Simulation summary

Formula  Symmetry  Functional  Net magnetic moment [μB/atom]
Ga2C  C2  r2SCAN  0.00